r2SCAN predicts that a neutral C vacancy (next to 3 Mo, 2 Nb and 1 Ti) in TiMo2NbC4 (P-1) (32-atom cell) has a mean outward relaxation of the nearest neighbours around the defect of 0.104 Å and a maximum atomic displacement in the host lattice of 0.143 Å.

PBEsol gives the (0001) surface plane of lanthanum palladium phosphide (La2Pd6P) (No. 166) (5.7 Å thin film) a surface energy of 1.13 J m-2.